## monoclinic Ge₁₈AsN₂₃ (Pm, monoclinic)
HSE06 results
density: 5.37 g/cc

## monoclinic Pm₂SeO₆ (P2₁/c, monoclinic)
r2SCAN results
density: 6.60 g/cc
E_hull (compound itself excluded from the hull): 49 meV per atom

## cubic La₂Ir₂O (Fd3̄m, cubic)
r2SCAN results
density: 11.98 g/cc
E_hull (compound itself excluded from the hull): 173 meV per atom
E_coh: 6.57 eV per atom
total DOS at the Fermi energy: 0.57 per eV per atom

## monoclinic Ta₅NbIr₄Pt₂Al₄Sb₂ (C2, monoclinic)
r2SCAN results
density: 12.35 g/cc
E_hull (compound itself excluded from the hull): 33 meV per atom
E_coh: 6.56 eV per atom

## trigonal AcSc₁₅Te₁₆ (P3̄m1, trigonal)
r2SCAN+rVV10 results
density: 5.81 g/cc
E_hull (compound itself excluded from the hull): 39 meV per atom
E_coh: 4.67 eV per atom
total DOS at the Fermi energy: 0.67 per eV per atom

## monoclinic Tl₂HgCdInTa₃O₁₄ (C2/c, monoclinic)
r2SCAN+rVV10 results
density: 9.38 g/cc
E_hull (compound itself excluded from the hull): 18 meV per atom
E_coh: 5.47 eV per atom

## monoclinic CsCuSnSe₃ (C2/c, monoclinic)
r2SCAN+rVV10 results
density: 5.09 g/cc
E_hull (compound itself excluded from the hull): -3 meV per atom
E_coh: 3.48 eV per atom

## monoclinic Co₅Ni₂Pt₅ (P2₁/m, monoclinic)
r2SCAN results
density: 14.87 g/cc
E_hull (compound itself excluded from the hull): 19 meV per atom
E_coh: 5.23 eV per atom
total DOS at the Fermi energy: 0.70 per eV per atom